Calculated properties

With vdW-DF-cx+U+SOC, we obtain for MgZn₂NiO₄ (space group No. 65) (remark: doubtful: it includes the strain energy of another functional's geometry) a mixing enthalpy with respect to Cmmm Mg₃NiO₄ and Cmmm Zn₃NiO₄ of -10.10 meV atom⁻¹.